* CoNbTi4 (P4/mmm, No. 123): mBEEF magnetic moment per atom 0.09 μ_B/atom